Simulation summary

Within HSE06, Mo3Si2 (P4/mbm) (on the lattice of Nb3Si2) (remark: doubtful: the average over energy may be far from the value at the Fermi level itself, and can even change the other way) is found to have a mean density of states in a window of roughly ±0.2 eV centred on E$_{F}$ of 0.507 states/eV per atom.
SrCaSn$_{2}$Te$_{3}$S (Pm, No. 6) was studied in HSE06 (remark: doubtful), where its m$_{e}$* equals 0.29 mₑ.
Within PET-MAD-S 1.6 (machine-learned potential), Ta3Ru2In3 (P-62m) is found to have a C44 of 59.34 GPa, a Hill-averaged Poisson ratio of 0.328, an aggregate compressional wave velocity V$_{P}$ of 4.357 km s⁻¹, a transverse wave speed c$_{T}$ in a polycrystalline solid of 2.206 km s⁻¹ and a Debye temperature from elastic constants of 280.6 K.
Ta$_{5}$Ag (P2/m, No. 10) was studied in PBEsol, where its mean density of states in a window of roughly ±0.4 eV centred on E$_{F}$ equals 0.982 states/eV per atom and its maximum zone-centre vibrational frequency of the computational cell equals 184.8 cm^-1.
Within PET-OMAD-S (machine-learned potential), zinc-blende MgSe (F-43m) (+1.2% biaxial strain in the (111) plane) is found to have a volume of 26.5 Å³/atom.
In$_{2}$GaAlSe$_{4}$ (C2, No. 5) (ε$_{biax}$ = +3% in the (001) plane) was studied in HISS, where its computed electronic band gap equals 2.16 eV.
Within PBEsol, ZrCuSn (P6$_{3}$mc, No. 186) is found to have a mean density of states in a window of roughly ±0.2 eV centred on E$_{F}$ of 0.384 states/eV per atom, a modulus of rigidity (Hill average) of 69.13 GPa, an isotropic Young's modulus in the Voigt–Reuss–Hill (VRH) scheme of 173.7 GPa, a C11 of 219.8 GPa, a C12 of 86.57 GPa and a C13 of 76.07 GPa.
RbLiGeF6 (P312) was studied in G0W0+BSE, where its lowest direct exciton binding energy equals 3.180 eV, its energy of the lowest optically active exciton equals 8.629 eV and its RI at 589 nm (incl. excitons) equals 1.389.